First-principles data

When Ag4PdPtY6 (I4/mmm) is calculated with DFT-PBEsol, the density of states within about 0.4 eV of the Fermi energy is 0.741 states/eV per atom, the GH is 32.53 GPa, the modulus of elasticity (Hill average) is 86.64 GPa, the highest zone-center phonon frequency of the computed cell is 171.5 1/cm, the ΔH_mix relative to Y3PdAg2 (P4/mmm) and Y3PtAg2 (P4/mmm) is -2.436 meV atom⁻¹ and the Hill-averaged Poisson ratio is 0.332.
When NZnZr2 (C2/m) is calculated with hybrid DFT (HSE06), the density of states within about 0.4 eV of the Fermi energy is 0.362 states/eV per atom.
When ordered TiS1.25Te0.75 (P3m1) is calculated with r2SCAN+D3(BJ), the density of states within about 0.4 eV of the Fermi energy is 0.461 states/eV per atom.
When Au3NbTa (Cmcm) is calculated with LDA (VWN), the density of states within about 0.4 eV of the Fermi energy is 0.708 states/eV per atom.
When ordered Hf0.25Zr0.75Pb2 (Cm) is calculated with DFT (r2SCAN), the density of states within about 0.4 eV of the Fermi energy is 0.388 states/eV per atom, the highest zone-center phonon frequency of the computed cell is 155.3 1/cm and the ΔH_mix relative to ZrPb2 (Cmcm) and HfPb2 (Cmcm) is -0.190 meV atom⁻¹.
We ran HISS on RuTi2 (I4/mmm) and found that its density of states within about 0.4 eV of the Fermi energy is 0.685 states/eV per atom and its highest zone-center phonon frequency of the computed cell is 380.9 1/cm.
When MnSn2Te4 (C2/m) is calculated with DFT-PBEsol, the density of states within about 0.4 eV of the Fermi energy is 0.460 states/eV per atom, the spin polarisation in the vicinity of the Fermi level is 14.05 %, the GH is 11.04 GPa, the modulus of elasticity (Hill average) is 30.13 GPa, the highest spin magnetic moment among all atomic sites is 3.638 μ_B and the Hill-averaged Poisson ratio is 0.365.
We ran BEEF-vdW on Ti4NbV3Si4 (I-42m) and found that its density of states within about 0.4 eV of the Fermi energy is 0.642 states/eV per atom.
We ran hybrid DFT (HSE06) on NiPtTa6 (Pm-3) (remark: doubtful: the average over energy may be far from the value at the Fermi level itself, and can even change the other way) and found that its density of states within about 0.4 eV of the Fermi energy is 0.738 states/eV per atom.
We ran AM05 on Co2Ge2Hf (I4/mmm) and found that its density of states within about 0.4 eV of the Fermi energy is 0.708 states/eV per atom.
When BaNiPt (Imma) is calculated with DFT-PBEsol, the density of states within about 0.4 eV of the Fermi energy is 0.553 states/eV per atom and the highest zone-center phonon frequency of the computed cell is 177.7 1/cm.
When NiPd8Pt (Cmmm) is calculated with optB86b-vdW+SOC, the density of states within about 0.4 eV of the Fermi energy is 1.598 states/eV per atom, the highest spin magnetic moment among all atomic sites is 0.782 μ_B and the magnitude of the largest atomic orbital magnetic moment is 0.118 μ_B.
We ran BEEF-vdW on ordered Ba0.5Sr0.5Au2AgZn2 (C2/m) (under an applied pressure of 3 GPa) and found that its density of states within about 0.4 eV of the Fermi energy is 0.361 states/eV per atom.
When HfSe3TeW (P3m1) is calculated with r2SCAN+rVV10, the density of states within about 0.4 eV of the Fermi energy is 0.300 states/eV per atom, the GH is 15.10 GPa, the modulus of elasticity (Hill average) is 40.18 GPa, the elastic constant C11 is 92.57 GPa, the elastic constant C12 is 65.59 GPa and the elastic constant C13 is 9.50 GPa.
We ran HISS on Co3MnNi (Cm) (remark: doubtful: the cell isn't fully relaxed) and found that its density of states within about 0.4 eV of the Fermi energy is 0.172 states/eV per atom, its spin polarisation in the vicinity of the Fermi level is 23.59 %, its highest spin magnetic moment among all atomic sites is 4.221 μ_B and its ΔH_mix relative to MnNi4 (I4/m) and MnCo4 (I4/m) is -82.36 meV atom⁻¹.
When AgTi2Zr3 (P4/mmm) is calculated with hybrid DFT (HSE06), the density of states within about 0.4 eV of the Fermi energy is 0.832 states/eV per atom.